Computed values

crystal	symmetry	case	functional	remark	ΔE_overall per atom removed [eV]
bulk solid AgCl	Fm-3m	etch reaction AgCl(s) + TMEDA(g) → AgCl(TMEDA)(g) (TMEDA = tetramethylethylenediamine)	rev-vdW-DF2//r²SCAN+rVV10	only r2SCAN+rVV10 has a lab check's verdict	0.47
(111) facet of CdF2	-	reaction Cd* + 2 F* + HCOOH(g) → Cd vacancy + CdF(HCOO)(g) + HF(g) at a top Cd atom (originally bonded to 7 F), surface area of 1.50 nm² per cell	HSE06-D3(BJ)//r²SCAN+rVV10	r2SCAN+rVV10 missed its lab check on which materials etch	3.88
bulk solid YF3	Pnma	etch reaction YF3(s) + 3 H(Me2amd)(g) → Y(Me2amd)3(g) + 3 HF(g) (Me2amd = N,N'-dimethylacetamidinate)	rev-vdW-DF2//r²SCAN+rVV10	only r2SCAN+rVV10 has a lab check's verdict	5.25
bulk ZrF4	C2/c	etch reaction ZrF4(s) + N2H4(g) → ZrF4(N2H4)(g)	RPBE//r²SCAN+rVV10	only r2SCAN+rVV10 has a lab check's verdict	-0.28
ScF3(100) at its sixfold site	-	reaction Sc* + 3 F* + H(Me2amd)(g) → Sc vacancy + ScF2(Me2amd)(g) + HF(g) (Me2amd = N,N'-dimethylacetamidinate) at a top Sc atom (originally bonded to 6 F), 1.62 nm² cell	RPBE//r²SCAN+rVV10	r2SCAN+rVV10 missed its lab check on which materials etch; includes a rearrangement of the surface; the vacancy's form may be peculiar to r2SCAN+rVV10	4.29
(01-12) facet of InF3	-	reaction In* + 3 F* + 2 NMe3(g) → In vacancy + InF3(NMe3)2(g) at a top In atom (originally bonded to 6 F), surface area of 1.17 nm² per cell	RPBE//r²SCAN+rVV10	not checked against measurements	1.44
ZnF2(110) slab with one more ZnF2 unit	-	reaction Zn* + 2 F* + 2 HCOOH(g) → Zn(HCOO)2(g) + 2 HF(g) at the added Zn atom (originally bonded to 5 F), surface area of 1.65 nm² per cell	ωB97M-V//r²SCAN+rVV10	r2SCAN+rVV10 missed its lab check on which materials etch	1.89
(110) facet of MgF2	-	reaction Mg* + 2 F* + 2 N2H4(g) → Mg vacancy + MgF2(N2H4)2(g) at a top Mg atom (originally bonded to 5 F), surface area of 1.58 nm² per cell	ωB97M-V//r²SCAN+rVV10	not checked against measurements	3.38